According to r²SCAN, tetragonal intermetallic NbCo₃Ga₂ (P4/mmm) has an electric field gradient V_zz at Nb of 2.45 ×10²¹ V/m², a Nb quadrupolar asymmetry parameter η_Q of 0.00, an unsigned quadrupole coupling constant (QCC) of Nb of 19.0 MHz, a highest-frequency Nb NQR line of 3.16 MHz, an electric field gradient V_zz at Ga of -1.86 ×10²¹ V/m² and a Ga quadrupolar asymmetry parameter η_Q of 0.00.

According to r²SCAN, monoclinic Y₄Mo₂Si₃C₃ (C2/c) has a density of states at the Fermi level of 0.36 per eV per atom.

According to r²SCAN, monoclinic V₄CSe₅ (C2/m) has a largest spin magnetic moment in an atom-centered sphere of 1.31 Bohr magnetons.

According to HSE, Rb2MnZr2Se6 (C2/m) has a calculated energy gap of 1.80 eV.

At the r²SCAN level, orthorhombic intermetallic TbFe₂Al₁₀ (Cmcm) shows a Tb 5d projected DOS at the Fermi level (states/eV per Tb atom) of 0.34, a Fe 3d projected DOS at the Fermi level (states/eV per Fe atom) of 0.69 and an Al 3p projected DOS at the Fermi level (states/eV per Al atom) of 0.14.

At the r2SCAN+U level, GdNiB5O10 (P21/c) shows an electron effective mass along b of 40 m₀ and an electron effective mass in a direction tilted 17 degrees from the a axis of 41 m₀.

According to r2SCAN+U, Mg30NiVO32 (P4/mmm) has an average volume per atom of 9.3 Å³/atom.

At the r2SCAN shifted to the HSE06 gap level, In10SnS14 (Pm) shows a b-axis refractive index at 589 nm of 3.04, an index of refraction at 589 nm along a principal axis tilted 46° from a of 3.14 and a refractive index at 589 nm at 35° to the c axis of 3.18.